{"compound": "amorphous Nb2O5-doped HfO2 (17 mol% Nb2O5)", "method": "r2SCAN", "remark": "a learned potential made the glass", "static dielectric constant ε0": 22.7}
{"compound": "amorphous ZnO-In2O3-GeO2 (23 mol% GeO2 and 14.9 mol% In2O3, balance ZnO)", "method": "r2SCAN", "remark": "a learned potential made the glass", "static dielectric constant ε0": 12.3}
{"compound": "amorphous Ge19Se50Te31", "method": "r2SCAN", "remark": "a learned potential made the glass", "static dielectric constant ε0": 13.6}
{"compound": "amorphous Ge25Se36Te39", "method": "r2SCAN", "remark": "a learned potential made the glass", "static dielectric constant ε0": 13.4}